Calculated properties

| Formula | Symmetry | Theory | Result |
|---|---|---|---|
| YSbBr₆ | No. 5 | r²SCAN+rVV10 | electron mass (at 3° from [101]) 0.75 m_e; electron mass (along b) 3.5 m_e; electron mass (along [10−1]) 4.7 m_e |
| C₁₀H₈CdClN₃O₂ | No. 2 | r²SCAN+rVV10 | electron mass (at 14° from b) 1.5 m_e; electron mass (at 16° from the normal to the bc plane) 4.7 m_e; electron mass (at 7° from c) 15 m_e |
| KBe₄SbO₇ | No. 186 | r²SCAN | electron mass (in the ab plane) 0.49 m_e; electron mass (along c) 1.4 m_e |
| AlF₃ | No. 65 | r²SCAN | electron mass (along b) 0.57 m_e; electron mass (along c) 0.60 m_e; electron mass (along a) 0.61 m_e |